Simulation summary

NdYbS3 (Cmcm) by r²SCAN -> maximum atomic-sphere spin moment excluding Nd 4f moments 0.72 μB, energy of the lowest competing magnetic order relative to the lowest altermagnetic order -17 meV per magnetic atom